Computed values

When SnCa3(10-10) (P63/mmc, no. 194) (12.3 Å slab) is calculated with SevenNet-l3i5 (machine-learned potential), the surface energy σ is 0.36 J m⁻².
We ran rSCAN on Mo replacing Cr (MoCr) in cubic Laves phase Cr2Ta (on 1 of 16 sublattice sites) and found that its density of states within about 0.4 eV of the Fermi energy is 0.979 states/eV per atom.
When a neutral Ni-on-Al antisite defect (NiAl) (site 3 of 9) in Al9NiPt5 (P3m1, no. 156) (45-atom simulation cell, with respect to the elemental phases) is calculated with PET-OMat-S (machine-learned potential), the E_f is 1.71 eV.
When Pb replacing Sn (PbSn) (next to 6 S) in SnNbS3Se (P3m1, no. 156) (on 1 of 6 sublattice sites) is calculated with MACE-MPA-0 (machine-learned potential) (remark: doubtful: it includes the strain energy of another functional's geometry), the substitution energy is 1.47 eV.